surface reaction CH3CC_ads → CH2CC_ads + H_ads on single-crystal Ru(10-11) | RPBE//rev-vdW-DF2 (remark: not checked against measurements) | reaction energy E_rxn, non-interacting separate adsorbates 0.18 eV
amorphous HfO2 surface with an OH density of 6.7 nm⁻², reaction O-H* + SiMe3Cl → O-SiMe3* + HCl (SiMe3Cl = chlorotrimethylsilane), surface cell area 1.19 nm² | ωB97M-V//r2SCAN+rVV10 (remark: not checked against measurements; one patch of a glass that a learned potential made) | overall energy change of reaction from isolated reactants to isolated products -0.25 eV
Al(CH3)I* → AlI* + CH3* on Mo(111) | r2SCAN+rVV10//rev-vdW-DF2 (remark: this method puts whole depositions too far uphill) | reaction energy E_rxn, non-interacting separate adsorbates -0.10 eV
bare TiN(100) surface, reaction [CH3S]* + Ru(tmm)(CO)3 → [CH3S]Ru(tmm)(CO)2* + CO (Ru(tmm)(CO)3 = tricarbonyl(trimethylenemethane)ruthenium) at a full inhibitor layer of methanethiol (bound by MeSH → CH3S* + ½ H2; 6.2 per nm²), surface cell area 1.78 nm² | optB88-vdW//r2SCAN+rVV10 (remark: not checked against measurements; its electronic state is in doubt) | reaction energy from the separated reactants to the adsorbed products 0.95 eV
c-[CH(O)CHCHCHCH]* → CHCHCHCHCHO* on Cu(111) | optB88-vdW//rev-vdW-DF2 (remark: not checked against measurements) | reaction energy E_rxn, non-interacting separate adsorbates 0.16 eV
the reaction CHCCHCHC* → CCHCHC* + CH* on Ni(111) | RPBE//rev-vdW-DF2 (remark: not checked against measurements) | reaction energy E_rxn, non-interacting separate adsorbates 0.55 eV
the reaction SiF2N(CH3)2* → N(CH3)2* + SiF2* on Si-terminated PtSi(011) (axes b < a < c) | RPBE//rev-vdW-DF2 (remark: not checked against measurements) | reaction energy E_rxn, non-interacting separate adsorbates -0.04 eV
elementary step CH3C* → CH3* + C* on the Ni termination of δ-Ni2Si(100) in the b < a < c cell setting | r2SCAN+rVV10//rev-vdW-DF2 (remark: not checked against measurements) | reaction energy E_rxn, non-interacting separate adsorbates 0.70 eV
amorphous Al2O3 surface with an OH density of 7.2 nm⁻², reaction Mo(CO)6 → Mo(CO)5* + CO at a full inhibitor layer of methanethiol (bound by MeSH + OH* → CH3S* + H2O; 4.5 per nm²), less one molecule per cell,, surface cell area 1.11 nm² | HSE06-D3(BJ)//r2SCAN+rVV10 (remark: not checked against measurements; one patch of a glass that a learned potential made; the slab has a lower form) | overall energy change of reaction from isolated reactants to isolated products 0.57 eV
amorphous Si3N4 with 4.3 NH2 and 4.3 NH per nm², reaction N-H* + Ru(EtCp)2 → N-Ru(EtCp)* + EtCpH (Ru(EtCp)2 = bis(ethylcyclopentadienyl)ruthenium) at a full inhibitor layer of butylamine (bound by BuNH2 → C4H11N*; 1.7 per nm²), 1.16 nm² cell | optB88-vdW//r2SCAN+rVV10 (remark: not checked against measurements; its edge-sharing tetrahedra may be unusually reactive; one patch of a glass that a learned potential made; the slab has a lower form) | reaction energy from the separated reactants to the adsorbed products 0.50 eV | overall energy change of reaction from isolated reactants to isolated products 1.61 eV
reaction Rh(acac)* → Rh(CH3C(O)CHC(CH2)O)* + H* on Rh(211), acac: acetylacetonate | RPBE//rev-vdW-DF2 (remark: this method puts whole depositions too far uphill) | reaction energy E_rxn, non-interacting separate adsorbates -0.29 eV
N(CH3)2 group transfer from adsorbed Al(N(CH3)2)F2 to the Al-terminated Al3Ta(110) surface leaving adsorbed AlF2 | rev-vdW-DF2 (remark: this method puts whole depositions too far uphill) | reaction energy E_rxn, non-interacting separate adsorbates 0.73 eV
bare W(110) slab, reaction SiMe2(nOct)(NMe2) → SiC11H26N* + CH3* (SiMe2(nOct)(NMe2) = (dimethylamino)dimethyl(octyl)silane), surface cell area 1.48 nm² | optB88-vdW//r2SCAN+rVV10 (remark: not checked against measurements) | reaction energy to the adsorbed products relative to the separated reactants (annealed surface) -2.83 eV
amorphous SiO2 surface with an OH density of 4.1 nm⁻², reaction [C2H3O2]* + Ru(EtCp)(NC4H4) → EtCp* + [C2H3O2]Ru(NC4H4) (Ru(EtCp)(NC4H4) = (ethylcyclopentadienyl)(pyrrolyl)ruthenium) at a full inhibitor layer of acetic acid (bound by AcOH + OH* → C2H3O2* + H2O; 3.4 per nm²), surface cell area 1.45 nm² | optB88-vdW//r2SCAN+rVV10 (remark: not checked against measurements; one patch of a glass that a learned potential made; the slab has a lower form) | overall energy change of reaction from isolated reactants to isolated products 2.39 eV
amorphous hydrogenated silicon nitride (SiN:H) with 20 atomic percent hydrogen (simulation cell Si44N62H26), reaction Si-H + H2O → Si-OH + H2 of one molecule with one Si-H bond, attack at Si bearing 1 H and 3 N, leaving H attached to 1 Si, at one 1.48 Å bond selected for a low-energy TS | PBE0-D3(BJ) on r2SCAN+rVV10 geometries (remark: the same calculation in r2SCAN+rVV10 missed its lab check on reaction energies; the glass is a bond-switching model) | energy of reaction (referenced to the free gas and pristine glass, with the byproduct desorbed to the gas phase, negative when favorable) -1.10 eV
AlN with an amorphous structure, reaction Al-N + HBr → Al-Br + H-N of one molecule with one Al-N bond, lowest among the bonds of this kind examined | rev-vdW-DF2 on r2SCAN+rVV10 geometries (remark: the same calculation in r2SCAN+rVV10 missed its lab check on reaction energies; a learned potential made the glass; the search is unsure in glasses with a metal; the attacked bond doesn't fully break) | product-state energy with the free molecule plus empty glass as the zero of energy (negative = more stable) -0.66 eV
*Ta(NH2)Br3 → *Ta(HBr)(NH)Br2 on ε-TaN(10-11) (N-terminated) | rev-vdW-DF2 (remark: this method puts whole depositions too far uphill) | reaction energy E_rxn, non-interacting separate adsorbates 1.26 eV
the reaction NH3* + Cl* → NH2* + HCl* on Si-terminated C49-TiSi2(021) (axes a < c < b) | rev-vdW-DF2 (remark: not checked against measurements) | reaction energy E_rxn, non-interacting separate adsorbates 0.62 eV
Si0.5Ge0.5(100)(2×1) at 1 ML Cl coverage (one Cl on each dimer atom), reaction BCl3 → BCl2* + Cl* (with further changes of bonds, opening one of the surface's Si-Ge bonds), surface cell area 1.22 nm² | rev-vdW-DF2//r2SCAN+rVV10 (remark: not checked against measurements; one random arrangement of the alloy; other bonds change too) | reaction energy from the separated reactants to the adsorbed products 0.83 eV
scission of CH3O* into CH3* and O* on Si-terminated MnP-type RhSi(011) (cell axes ordered b < a < c) | r2SCAN+rVV10//rev-vdW-DF2 (remark: not checked against measurements) | reaction energy E_rxn, non-interacting separate adsorbates 0.14 eV
decomposition of chemisorbed or physisorbed AlH(CH3)I to surface-bound Al(CH3)I and H on Al/Sc-terminated Al3Sc(111) | RPBE//rev-vdW-DF2 (remark: this method puts whole depositions too far uphill) | reaction energy E_rxn, non-interacting separate adsorbates -0.38 eV
hydrogenated amorphous silicon carbonitride (SiCN:H) with 21% H (modelled as Si46N32C26H28), reaction Si-N + H2O → Si-OH + H-N of one molecule with one Si-N bond, lowest found in a search over such bonds | r2SCAN on r2SCAN+rVV10 geometries (remark: the same calculation in r2SCAN+rVV10 missed its lab check on reaction energies; the glass is a bond-switching model; this glass's gap and easiest reactions may be those of defects) | product-state energy with the free molecule plus empty glass as the zero of energy (negative = more stable) -1.57 eV
CH2CH* → CH2* + CH* on Co(0001) | r2SCAN+rVV10//rev-vdW-DF2 (remark: not checked against measurements) | reaction energy E_rxn, non-interacting separate adsorbates 0.45 eV
cleavage of C2H5* into CH3* and CH2* on γ-TiAl(110) terminated by Al | optB88-vdW//rev-vdW-DF2 (remark: not checked against measurements) | reaction energy E_rxn, non-interacting separate adsorbates -0.15 eV
reaction Al(acac)* → Al* + acac* on Al/Ni-terminated NiAl(110), acac: acetylacetonate | rev-vdW-DF2 (remark: this method puts whole depositions too far uphill) | reaction energy E_rxn, non-interacting separate adsorbates 1.50 eV
surface reaction CCH2CHC_ads → CCHCHC_ads + H_ads on single-crystal Ir(111) | rev-vdW-DF2 (remark: not checked against measurements) | reaction energy E_rxn, non-interacting separate adsorbates -0.14 eV
organosilica glass (SiCOH) with Si:CH3 = 3:2 (model composition Si27C18O45H54), reaction Si-O + CH3OH → Si-OCH3 + H-O of one molecule with one Si-O bond, lowest among the bonds of this kind examined | rev-vdW-DF2 on r2SCAN+rVV10 geometries (remark: the same calculation in r2SCAN+rVV10 missed its lab check on reaction energies; the glass is a bond-switching model) | product-state energy with the free molecule plus empty glass as the zero of energy (negative = more stable) -0.48 eV
clean Si(001)-2×1, strained by +1.5% in its plane, reaction As (second layer) + Si (top layer) → As (top layer) + Si (second layer) (direct exchange between the top two layers; the two bonded atoms swap places directly, with no adatom or vacancy to help), 2.44 nm² cell | rev-vdW-DF2//r2SCAN+rVV10 (remark: not checked against measurements; a bare dimer is flat rather than buckled in some state; on this stretched face a flat dimer may be lower) | reaction energy (ΔE_rxn) -0.66 eV
otherwise adsorbate-free Si(001) 2×1 surface with one Sn atom in the subsurface directly under the adsorption site, reaction Cl* + H* → HCl(g) (recombinative desorption) at neighbouring atoms of two dimers in one row (Si-Cl and Si-H), 2.36 nm² supercell | RPBE//r2SCAN+rVV10 (remark: not checked against measurements) | energy of reaction to the separated products 1.86 eV
the reaction Al(CH3)2Cl2* + RuCl3* → Ru(CH3)Cl3* + Al(CH3)Cl2* on Al-terminated RuAl(100) | RPBE//rev-vdW-DF2 (remark: this method puts whole depositions too far uphill; a bond is so stretched that an adsorbate may be little more than its pieces) | reaction energy E_rxn, non-interacting separate adsorbates -0.45 eV
Si(001)-(2×1):H surface, apart from the reacting sites, reaction SiH3* + H* → SiH2* + H2(g) (elimination from an adsorbed fragment; the group's H leaves with the other site's H) at the two atoms of one dimer (Si-SiH3 and Si-H), 2.36 nm² supercell | HSE06-D3(BJ)//r2SCAN+rVV10 (remark: not checked against measurements; the path's product lies well above the lowest) | energy of reaction to the separated products 2.71 eV | reaction energy ΔE before by-product desorption, products adsorbed 2.67 eV | energy cost of desorbing the gaseous product from the surface 0.05 eV
hydroxylated m-ZrO2(-111) with 4.5 × 10¹⁴ bridging OH/cm², reaction O-[C3H9Si]* + MoCl5 → O-MoCl4* + [C3H9Si]Cl at a full inhibitor layer of (dimethylamino)trimethylsilane (bound by SiMe3(NMe2) + H* → SiC3H9* + C2H7N; 3.0 per nm²), surface cell area 1.33 nm² | rev-vdW-DF2//r2SCAN+rVV10 (remark: not checked against measurements; a surface atom is drawn up, over an unknown barrier; other bonds change too) | reaction energy from the separated reactants to the adsorbed products -1.38 eV | overall energy change of reaction from isolated reactants to isolated products -1.11 eV